Calculated properties

Task: estimate the a constant relaxation time in r2SCAN with spin-orbit coupling result for CeNa2P2 (P-3m1, trigonal) (temperature: 600, doping: 21).
Answer: S (n-type, 10²¹ cm⁻³, 600 K, constant τ) -377 μV/K and thermopower at 600 K for hole doping of 10²¹ cm⁻³ within the constant scattering time approximation 224 μV/K

Task: estimate the Boltzmann transport at a constant relaxation time (r2SCAN's bands fitted to HSE06's, with spin-orbit coupling) result for MgO6Pb2W (R-3, rhombohedral) (temperature: 600, bands: hse06, doping: 21).
Answer: S (n-type, 10²¹ cm⁻³, 600 K, constant τ) -154 μV/K, conductivity mass for n-type doping of 10²¹ cm⁻³ at 600 K 1.58 mₑ, N_v*K* (n-type, n = 10²¹ cm⁻³, T = 600 K) 2.8, peak thermoelectric power factor (PF) for electrons at 600 K with a constant relaxation time of 10 fs 42.0 μW/(cm K²), n-type PF_max (best axis, 600 K, τ = 10 fs) 51.0 μW/(cm K²) and n-type PF_best/PF_worst at 600 K and the optimal doping for the best axis 1.4

Task: estimate the a constant relaxation time in r2SCAN with spin-orbit coupling result for CeCu2P2 (P-3m1, trigonal) (temperature: 600, doping: 21).
Answer: S (n-type, 10²¹ cm⁻³, 600 K, constant τ) -213 μV/K and thermopower at 600 K for hole doping of 10²¹ cm⁻³ within the constant scattering time approximation 215 μV/K

Q: What does a constant relaxation time in r2SCAN with spin-orbit coupling give for Li3RbSe4Ti (P-43m, cubic) (temperature: 600, doping: 21)?
A: The S (n-type, 10²¹ cm⁻³, 600 K, constant τ) is -169 μV/K and the thermopower at 600 K for hole doping of 10²¹ cm⁻³ within the constant scattering time approximation is 168 μV/K.